Calculated properties

GaS, sheet
functional: MACE-MPA-0 (machine-learned potential)
lowest zone-center optical phonon frequency (negative if imaginary): 73.19 cm-1

ZrSiC2 in P63mc
functional: PBEsol
lowest zone-center optical phonon frequency (negative if imaginary): 41.90 cm-1

FeB2 in Pnma, (010) plane strained biaxially by -1%
functional: PET-OMat-S+D3(BJ) (machine-learned potential)
lowest zone-center optical phonon frequency (negative if imaginary): 229.0 cm-1

HfMoCN in Pm
functional: PET-OMat-S (machine-learned potential)
lowest zone-center optical phonon frequency (negative if imaginary): 118.6 cm-1